Computed values

Compound & Case & Theory & Remark & ΔH$_r$ at 298 K [eV] \\
\hline
reaction Ir(EtCp)(chd)(g) + 7/2 N2H4(g) → Ir(s) + C6H6(g) + 7 HCN(g) + 9 H2(g) & chd: 1,3-cyclohexadiene & ωB97M(2) with measured sublimation enthalpies & the same calculation in ωB97M-V missed its lab check & 6.04 \\